* PdCuAu14 [P4/mmm, no. 123]: DFT-r2SCAN Im ε_inter at ħω = 0.5 eV 31, Im ε_inter at ħω = 0.75 eV 8.2, Im ε_inter at ħω = 1 eV 3.7, Im ε_inter at ħω = 1.25 eV 2.9, Im ε_inter at ħω = 1.5 eV 5.1, Im ε_inter at ħω = 2 eV 6.3
* Y4Pd3Sn [Pmm2, no. 25]: DFT-r2SCAN Im ε_inter at ħω = 3 eV 8.7, Im ε_inter at ħω = 5 eV 6.5
* NiPtZn6 [Fmmm, no. 69]: DFT-r2SCAN Im ε_inter at ħω = 0.5 eV 58, Im ε_inter at ħω = 0.75 eV 50, Im ε_inter at ħω = 1 eV 36, Im ε_inter at ħω = 1.25 eV 25, Im ε_inter at ħω = 1.5 eV 19, Im ε_inter at ħω = 2 eV 17
* LiPdIn2 [Fm-3m, no. 225]: DFT-r2SCAN Im ε_inter at ħω = 0.5 eV 45, Im ε_inter at ħω = 0.75 eV 23, Im ε_inter at ħω = 1 eV 14, Im ε_inter at ħω = 1.25 eV 11, Im ε_inter at ħω = 1.5 eV 11, Im ε_inter at ħω = 2 eV 21
* Ba2BiS3 [Immm, no. 71]: r2SCAN+rVV10 Im ε_inter at ħω = 0.5 eV 0.00, Im ε_inter at ħω = 0.75 eV 0.03, Im ε_inter at ħω = 1 eV 0.04, Im ε_inter at ħω = 1.25 eV 0.07, Im ε_inter at ħω = 1.5 eV 0.47, Im ε_inter at ħω = 2 eV 7.6
* NbWRh6 [P-6m2, no. 187]: DFT-r2SCAN Im ε_inter at ħω = 0.5 eV 49, Im ε_inter at ħω = 0.75 eV 38, Im ε_inter at ħω = 1 eV 29, Im ε_inter at ħω = 1.25 eV 29, Im ε_inter at ħω = 1.5 eV 33, Im ε_inter at ħω = 2 eV 43
* La8AsP3Te4 [R-3m, no. 166]: r2SCAN+rVV10 Im ε_inter at ħω = 0.5 eV 9.7, Im ε_inter at ħω = 0.75 eV 5.9, Im ε_inter at ħω = 1 eV 8.2, Im ε_inter at ħω = 1.25 eV 3.0, Im ε_inter at ħω = 1.5 eV 1.6, Im ε_inter at ħω = 2 eV 1.6
* La2Pt4AuSb3 [P-4m2, no. 115]: DFT-r2SCAN Im ε_inter at ħω = 0.5 eV 59, Im ε_inter at ħω = 0.75 eV 34, Im ε_inter at ħω = 1 eV 21, Im ε_inter at ħω = 1.25 eV 19, Im ε_inter at ħω = 1.5 eV 18, Im ε_inter at ħω = 2 eV 17
* HoMgSn [I4/mmm, no. 139]: DFT-r2SCAN Im ε_inter at ħω = 3 eV 14, Im ε_inter at ħω = 5 eV 7.9
* MgZrAgSn [Pmmm]: DFT-r2SCAN Im ε_inter at ħω = 0.5 eV 20, Im ε_inter at ħω = 0.75 eV 17, Im ε_inter at ħω = 1 eV 17, Im ε_inter at ħω = 1.25 eV 19, Im ε_inter at ħω = 1.5 eV 20, Im ε_inter at ħω = 2 eV 16
* Rb4Au3Cd [Pmm2]: DFT-r2SCAN Im ε_inter at ħω = 0.5 eV 4.1, Im ε_inter at ħω = 0.75 eV 4.2, Im ε_inter at ħω = 1 eV 1.8, Im ε_inter at ħω = 1.25 eV 2.7, Im ε_inter at ħω = 1.5 eV 4.3, Im ε_inter at ħω = 2 eV 6.7
* Ti6C3O2 [C2/m]: DFT-r2SCAN Im ε_inter at ħω = 0.5 eV 80, Im ε_inter at ħω = 0.75 eV 62, Im ε_inter at ħω = 1 eV 46, Im ε_inter at ħω = 1.25 eV 31, Im ε_inter at ħω = 1.5 eV 20, Im ε_inter at ħω = 2 eV 15